Calculated properties

InBP2 (space group P-4m2) by MACE-MPA-0 (machine-learned potential) -> lowest Γ-point phonon frequency excluding acoustic modes (imaginary reported as negative) 99.25 1/cm